Within r2SCAN+U, Li2CoO3 (Fdd2) is found to have a maximum atomic magnetic moment μ_max of 0.95 μ_B, a magnetic polarization J of 0.00 T and a FM stabilisation energy against the most favourable competing order of -5.4 meV per magnetic atom.
KZrTi₂O₆ (P2₁) was studied in r2SCAN+U (remark: the magnetic order is undecided), where its maximum atomic magnetic moment μ_max equals 0.62 μ_B, its magnetic polarization J equals 0.00 T and its FM stabilisation energy against the most favourable competing order equals 0.0 meV per magnetic atom.
Within r2SCAN+U, MnNbF₆ (Fm3̄m) is found to have a maximum atomic magnetic moment μ_max of 4.24 μ_B, a magnetic polarization J of 0.00 T and a FM stabilisation energy against the most favourable competing order of -10 meV per magnetic atom.
LaAc₃Fe₄O₁₂ (P4₂/mmc) was studied in r2SCAN+U, where its maximum atomic magnetic moment μ_max equals 3.91 μ_B, its magnetic polarization J equals 0.00 T and its FM stabilisation energy against the most favourable competing order equals -271 meV per magnetic atom.